Simulation summary

With LAK + Landauer transport, we obtain for the bcc Mo Σ13(510)[001] symmetric tilt GB with Cu solute (interstitial, 1.32 solute atoms/nm²) (remark: the same calculation in r2SCAN missed its lab check on pure metals' clean boundaries; may not be converged) a ΔRA relative to the clean boundary of 0.006 fΩ m², a resistance-area product of 0.631 fΩ m², a mean reflection coefficient for electrons of 42.9 % and a ballistic Landauer conductance per unit area of 0.6804 ×10¹⁵ S/m². Calculations on B at the (11-21)[1-100] symmetric tilt grain boundary in hcp Ru (interstitial, 1.19 solute atoms per nm²) with LAK + Landauer transport (remark: the same calculation in r2SCAN missed its lab check on pure metals' clean boundaries; may not be converged) yield a ΔRA relative to the clean boundary of 0.079 fΩ m², a resistance-area product of 0.477 fΩ m², a mean reflection coefficient for electrons of 42.8 % and a ballistic Landauer conductance per unit area of 0.8973 ×10¹⁵ S/m².